r2SCAN+rVV10 gives Rb2CdPuSe4 in P2/m a theoretical Eg of 0.67 eV.
r2SCAN+rVV10 gives Na2BiNpSe4 in P2/m a theoretical Eg of 0.76 eV.
GW (G₀W₀@HSE06) predicts that TiSe3 (titanium triselenide) in P2_1/m has a theoretical Eg of 0.73 eV.
hybrid DFT (HSE06) gives LiCdCoF6 in C2/c a theoretical Eg of 3.86 eV.
hybrid DFT (HSE06) predicts that CsTiVF6 in Imma has a theoretical Eg of 1.71 eV.
hybrid DFT (HSE06) predicts that CeV2O5 in Cmcm has a theoretical Eg of 0.71 eV.
hybrid DFT (HSE06) gives Cs2MoBr5Cl in Fmm2 a theoretical Eg of 1.32 eV.
DFT (r2SCAN) gives NaLiO in P4/nmm a theoretical Eg of 4.22 eV.